Computed values

SiGe2 [Pnnm] was studied in HSE12s (remark: without LO-TO splitting), where its highest zone-center phonon frequency equals 340 cm⁻¹.
Ruddlesden–Popper Sr3Ti2O7 (-0.8% biaxial strain in the (001) plane) was studied in r²SCAN+D3(BJ)-ATM (remark: without LO-TO splitting), where its highest zone-center phonon frequency equals 688 cm⁻¹.
Within PBEsol, AgBiS [Pnma] (remark: without LO-TO splitting) is found to have a highest zone-center phonon frequency of 293 cm⁻¹.
Within r2SCAN, CaAl2C2 [P-3m1] (remark: without LO-TO splitting) is found to have a highest zone-center phonon frequency of 596 cm⁻¹.